{"compound": "YScCl6", "space_group": "R3", "method": "PBE+D3(BJ)", "direction-averaged hole mass mh (harmonic mean) [m0]": 1.395, "VRH shear modulus G [GPa]": 7.26, "VRH Young's modulus [GPa]": 18.76, "elastic stiffness coefficient c11 [GPa]": 35.04, "elastic stiffness coefficient c12 [GPa]": 18.31}